Computed values

1. amorphous In-Ga-O with In:Ga = 2:1, In atom (bonded to 6 O; 3.87 Å from the defect) at an O vacancy holding one H (charge +1; as H on metal; the missing O was bonded to 1 In and 2 Ga; nearest metals In at 1.6 Å, Ga at 1.9 Å, Ga at 3.2 Å, In at 3.2 Å and Ga at 3.3 Å): DFT-r2SCAN (remark: not checked against measurements; a learned potential made the glass; includes a lasting rearrangement of the glass; without the cell's charged background, about 0.2 eV higher per unit of positive charge; with the core hole its sign may differ) initial-state In 1s binding-energy shift (relative to its element's mean in the defect-free film) -0.27 eV, initial-state In 1s binding-energy shift (relative to the same atom without the defect) -0.18 eV
2. reduced-density amorphous InGaZnO4 (ρ = 4.75 g cm⁻³), O atom (neighbours Zn at 1.92 Å (which has 4 O), In at 2.04 Å (4 O), In at 2.11 Å (5 O); 3.0 Å from the defect) at an O vacancy (charge 0; the missing O was bonded to 2 In and 1 Ga; nearest metals Ga at 1.6 Å, In at 1.8 Å, In at 2.4 Å, Ga at 3.4 Å and In at 3.6 Å), 1 eV line broadening, absolute energy scale set by the measured peak of ZnO: r2SCAN with a full core hole (remark: such values missed their lab check; a learned potential made the glass) onset of the O K-edge absorption (where the cross-section reaches 0.25 Mb) 531.17 eV, centroid of the O K-edge absorption (over 528 to 548 eV) 538.18 eV, peak energy of the O K-edge absorption (1st of 3 peaks) 534.0 eV, peak energy of the O K-edge absorption (2nd of 3 peaks) 538.4 eV, peak energy of the O K-edge absorption (3rd of 3 peaks) 544.6 eV
3. hydroxylated monoclinic ZrO2 (001) facet with 7.5 μ-OH groups per nm², Al atom (in C4H10Al; bonded to 2 C, and to 2 O of the surface) of the adsorbed product of the step O-H* + AlEt3 → O-AlEt2* + C2H6, at a coverage of 0.93/nm²: r2SCAN ΔSCF on r2SCAN+rVV10 geometries (remark: its lab check passed, but had no case like this; its calibration, in a metal, may not carry over; the product may have lower forms) core-level Al 2p3/2 binding energy (from the vacuum level of the adsorbate-free surface, calibrated to one measured line) 77.34 eV
4. bond scission of adsorbed CF3C(O)O that gives CF2C(O)O* and F* on rhodium (100): optB88-vdW//rev-vdW-DF2 (remark: the same calculation in rev-vdW-DF2 missed its lab check) activation barrier from the adsorbed reactant 1.12 eV